{"formula": "Ti2BeSi2", "sg": "P4/mbm", "xc": "r2SCAN", "atomic volume [Å^3/atom]": 14}
{"formula": "zinc-blende MgTe(110) slab", "case": "atoms: as cut, against: water", "xc": "band alignment (HSE06, as a correction to r2SCAN+rVV10)", "height of the HSE06 conduction band edge above the water reduction level at pH 7 [eV]": 1.86, "HSE06 driving force for water oxidation at pH 7 [eV]": 0.25, "HSE06 minimum band-edge margin for overall water splitting at neutral pH [eV]": 0.25}
{"formula": "W2Tc3Al", "sg": "#123", "xc": "r2SCAN", "mean formation energy of a set of vacancies [eV]": 2.35}
{"formula": "Ba2Nb5O9(001) slab", "sg": "#123", "xc": "the study of adsorption in BEEF-vdW (on RPBE's structures)", "σ(E_ads) of CO from the BEEF-vdW ensemble [eV]": 0.14}
{"formula": "PtPb2", "sg": "#140", "xc": "r2SCAN+rVV10", "Wulff shape elongation": 1.23, "particle flatness (Wulff model)": 1, "percentage of total facet area from the dominant form in the equilibrium morphology [%]": 41, "weighted surface energy of the Wulff shape [J/m2]": 0.64, "energy of formation of a 5 nm nanocrystal [eV/atom]": -0.052, "Wadell sphericity of the Wulff polyhedron": 0.96}
{"formula": "Pd4CdSi2", "sg": "#136", "xc": "r2SCAN", "bulk elastic modulus [GPa]": 146}
{"formula": "Sr9Pb3O2(11-20) slab", "sg": "#164", "xc": "r2SCAN", "specific surface energy [J/m2]": 0.6}
{"formula": "KU2O6", "sg": "#225", "xc": "r2SCAN", "atomic volume [Å^3/atom]": 17}
{"formula": "C14 NbMn2(10-12) slab", "xc": "r2SCAN", "vacuum work function [eV]": 3.9}
{"formula": "PbMg8Cd3S12", "sg": "P1", "xc": "r2SCANh", "net spin moment [Bohr magnetons per atom]": 0.0}
{"formula": "ordered ScIn0.75Al0.25", "sg": "#229", "xc": "r2SCAN", "atomic volume [Å^3/atom]": 22}
{"formula": "Ca2NbO4", "sg": "Pbca", "case": "no spin", "xc": "r2SCAN+rVV10", "density ρ [g cm⁻³]": 4.25, "atomisation energy per atom [eV/atom]": 6.33, "DOS at EF [per eV per atom]": 0.656}